Calculated properties

[G0W0@ωB97X-D3(BJ)//ωB97X-D3(BJ)] gaseous CoCl2(AsH3), name: (arsine)dichlorocobalt (remark: not checked against measurements): binding energy of occupied level 13 counted down from the HOMO, degenerate levels counted once = 12.1 eV, binding energy of occupied level 14 counted down from the HOMO, degenerate levels counted once = 12.7 eV, binding energy of occupied level 15 counted down from the HOMO, degenerate levels counted once = 13.1 eV, binding energy of occupied level 16 counted down from the HOMO, degenerate levels counted once = 13.5 eV, binding energy of occupied level 17 counted down from the HOMO, degenerate levels counted once = 14.0 eV, binding energy of occupied level 18 counted down from the HOMO, degenerate levels counted once = 14.5 eV
[G0W0@ωB97X-D3(BJ)//ωB97X-D3(BJ)] gaseous MoCl5(SH), name: pentachloro(sulfanyl)molybdenum (remark: not checked against measurements): binding energy of occupied level 13 counted down from the HOMO, degenerate levels counted once = 23.2 eV, binding energy of occupied level 14 counted down from the HOMO, degenerate levels counted once = 24.8 eV, binding energy of occupied level 15 counted down from the HOMO, degenerate levels counted once = 25.1 eV, binding energy of occupied level 16 counted down from the HOMO, degenerate levels counted once = 25.7 eV
[G0W0@ωB97X-D3(BJ)//ωB97X-D3(BJ)] gaseous Mo(OAc)2, name: bis(acetato)molybdenum (remark: not checked against measurements): binding energy of occupied level 13 counted down from the HOMO, degenerate levels counted once = 16.3 eV, binding energy of occupied level 14 counted down from the HOMO, degenerate levels counted once = 16.5 eV, binding energy of occupied level 15 counted down from the HOMO, degenerate levels counted once = 16.8 eV, binding energy of occupied level 16 counted down from the HOMO, degenerate levels counted once = 18.5 eV, binding energy of occupied level 17 counted down from the HOMO, degenerate levels counted once = 24.3 eV, binding energy of occupied level 18 counted down from the HOMO, degenerate levels counted once = 30.3 eV
[G0W0@ωB97X-D3(BJ)//ωB97X-D3(BJ)] gaseous ZrCl3(acac), name: (acetylacetonato)trichlorozirconium (remark: not checked against measurements): binding energy of occupied level 13 counted down from the HOMO, degenerate levels counted once = 14.2 eV, binding energy of occupied level 14 counted down from the HOMO, degenerate levels counted once = 14.6 eV, binding energy of occupied level 15 counted down from the HOMO, degenerate levels counted once = 15.2 eV, binding energy of occupied level 16 counted down from the HOMO, degenerate levels counted once = 15.2 eV, binding energy of occupied level 17 counted down from the HOMO, degenerate levels counted once = 15.6 eV, binding energy of occupied level 18 counted down from the HOMO, degenerate levels counted once = 15.8 eV
[G0W0@ωB97X-D3(BJ)//ωB97X-D3(BJ)] gaseous P(NMe2)2, name: bis(dimethylamido)phosphorus (remark: not checked against measurements): binding energy of occupied level 13 counted down from the HOMO, degenerate levels counted once = 15.5 eV, binding energy of occupied level 14 counted down from the HOMO, degenerate levels counted once = 15.8 eV, binding energy of occupied level 15 counted down from the HOMO, degenerate levels counted once = 16.3 eV, binding energy of occupied level 16 counted down from the HOMO, degenerate levels counted once = 17.9 eV, binding energy of occupied level 17 counted down from the HOMO, degenerate levels counted once = 20.4 eV, binding energy of occupied level 18 counted down from the HOMO, degenerate levels counted once = 21.7 eV
[G0W0@ωB97X-D3(BJ)//ωB97X-D3(BJ)] gaseous NiCl2(NHMe2), name: dichloro(dimethylamine)nickel (remark: not checked against measurements): binding energy of occupied level 13 counted down from the HOMO, degenerate levels counted once = 12.0 eV, binding energy of occupied level 14 counted down from the HOMO, degenerate levels counted once = 12.4 eV, binding energy of occupied level 15 counted down from the HOMO, degenerate levels counted once = 12.7 eV, binding energy of occupied level 16 counted down from the HOMO, degenerate levels counted once = 13.1 eV, binding energy of occupied level 17 counted down from the HOMO, degenerate levels counted once = 13.5 eV, binding energy of occupied level 18 counted down from the HOMO, degenerate levels counted once = 13.8 eV
[G0W0@ωB97X-D3(BJ)//ωB97X-D3(BJ)] gaseous WO2Cl2, name: dichlorodioxotungsten (remark: not checked against measurements): binding energy of occupied level 13 counted down from the HOMO, degenerate levels counted once = 29.1 eV
[G0W0@ωB97X-D3(BJ)//ωB97X-D3(BJ)] gaseous CuCp(OH), name: (cyclopentadienyl)(hydroxo)copper (remark: not checked against measurements): binding energy of occupied level 13 counted down from the HOMO, degenerate levels counted once = 12.6 eV, binding energy of occupied level 14 counted down from the HOMO, degenerate levels counted once = 13.4 eV, binding energy of occupied level 15 counted down from the HOMO, degenerate levels counted once = 13.5 eV, binding energy of occupied level 16 counted down from the HOMO, degenerate levels counted once = 13.8 eV, binding energy of occupied level 17 counted down from the HOMO, degenerate levels counted once = 14.1 eV, binding energy of occupied level 18 counted down from the HOMO, degenerate levels counted once = 14.1 eV
[G0W0@ωB97X-D3(BJ)//ωB97X-D3(BJ)] gaseous Sn(iPr), name: isopropyltin (remark: not checked against measurements): binding energy of occupied level 13 counted down from the HOMO, degenerate levels counted once = 19.0 eV, binding energy of occupied level 14 counted down from the HOMO, degenerate levels counted once = 22.3 eV, binding energy of occupied level 15 counted down from the HOMO, degenerate levels counted once = 24.6 eV
[G0W0@ωB97X-D3(BJ)//ωB97X-D3(BJ)] gaseous Ru(EtCp), name: (ethylcyclopentadienyl)ruthenium (remark: not checked against measurements): binding energy of occupied level 13 counted down from the HOMO, degenerate levels counted once = 13.2 eV, binding energy of occupied level 14 counted down from the HOMO, degenerate levels counted once = 13.8 eV, binding energy of occupied level 15 counted down from the HOMO, degenerate levels counted once = 14.5 eV, binding energy of occupied level 16 counted down from the HOMO, degenerate levels counted once = 15.2 eV, binding energy of occupied level 17 counted down from the HOMO, degenerate levels counted once = 16.5 eV, binding energy of occupied level 18 counted down from the HOMO, degenerate levels counted once = 17.3 eV
[G0W0@ωB97X-D3(BJ)//ωB97X-D3(BJ)] gaseous MoEtCl3, name: trichloro(ethyl)molybdenum (remark: not checked against measurements): binding energy of occupied level 13 counted down from the HOMO, degenerate levels counted once = 15.2 eV, binding energy of occupied level 14 counted down from the HOMO, degenerate levels counted once = 16.0 eV, binding energy of occupied level 15 counted down from the HOMO, degenerate levels counted once = 20.7 eV, binding energy of occupied level 16 counted down from the HOMO, degenerate levels counted once = 24.5 eV, binding energy of occupied level 17 counted down from the HOMO, degenerate levels counted once = 24.7 eV
[G0W0@ωB97X-D3(BJ)//ωB97X-D3(BJ)] gaseous FeCpCl(CO)2, name: dicarbonylchloro(cyclopentadienyl)iron (remark: not checked against measurements): binding energy of occupied level 13 counted down from the HOMO, degenerate levels counted once = 16.2 eV, binding energy of occupied level 14 counted down from the HOMO, degenerate levels counted once = 16.5 eV, binding energy of occupied level 15 counted down from the HOMO, degenerate levels counted once = 18.4 eV, binding energy of occupied level 16 counted down from the HOMO, degenerate levels counted once = 18.8 eV, binding energy of occupied level 17 counted down from the HOMO, degenerate levels counted once = 19.0 eV, binding energy of occupied level 18 counted down from the HOMO, degenerate levels counted once = 19.4 eV
[G0W0@ωB97X-D3(BJ)//ωB97X-D3(BJ)] gaseous MoH2Cl4, name: tetrachlorodihydridomolybdenum (remark: not checked against measurements): binding energy of occupied level 13 counted down from the HOMO, degenerate levels counted once = 25.7 eV
[G0W0@ωB97X-D3(BJ)//ωB97X-D3(BJ)] gaseous WHCl4, name: tetrachlorohydridotungsten (remark: not checked against measurements): binding energy of occupied level 13 counted down from the HOMO, degenerate levels counted once = 15.1 eV, binding energy of occupied level 14 counted down from the HOMO, degenerate levels counted once = 24.9 eV, binding energy of occupied level 15 counted down from the HOMO, degenerate levels counted once = 25.4 eV, binding energy of occupied level 16 counted down from the HOMO, degenerate levels counted once = 26.0 eV
[G0W0@ωB97X-D3(BJ)//ωB97X-D3(BJ)] gaseous Se(SiMe3), name: (trimethylsilyl)selenium (remark: not checked against measurements): binding energy of occupied level 13 counted down from the HOMO, degenerate levels counted once = 21.4 eV, binding energy of occupied level 14 counted down from the HOMO, degenerate levels counted once = 22.3 eV, binding energy of occupied level 15 counted down from the HOMO, degenerate levels counted once = 23.3 eV, binding energy of occupied level 16 counted down from the HOMO, degenerate levels counted once = 23.3 eV
[G0W0@ωB97X-D3(BJ)//ωB97X-D3(BJ)] gaseous LaEt2(NH2), name: amidodiethyllanthanum (remark: not checked against measurements): binding energy of occupied level 13 counted down from the HOMO, degenerate levels counted once = 23.9 eV, binding energy of occupied level 14 counted down from the HOMO, degenerate levels counted once = 24.9 eV, binding energy of occupied level 15 counted down from the HOMO, degenerate levels counted once = 25.6 eV